Calculated properties

| formula | system | theory | max. stable charge state q [e] | lower limit of the stable charge states [e] |
|---|---|---|---|---|
| 2H-WS2 | Mg_W center | r2SCAN+rVV10 with HSE06 band edges | 0.00 | -2 |